DFT results

formula & space group & method & result & expt. \\
\hline
GaBH$_{4}$ & Pmn2$_{1}$, No. 31 & the learned potential PET-MAD, at its own relaxed structure and not DFT's & volume per atom (ML potential) 11.43 Å³ per atom; formation energy predicted by a machine-learning potential 0.072 eV/atom; energy above competing phases from a machine-learned potential 122 meV atom⁻¹ & - \\
Heusler Pd$_{2}$MnGe & Fm-3m, No. 225 & PBE & net magnetic moment μ 1.04 μB/atom & saturation moment per atom 0.8 μB (L21, spontaneous magnetisation at 4.2 or 5 K) \\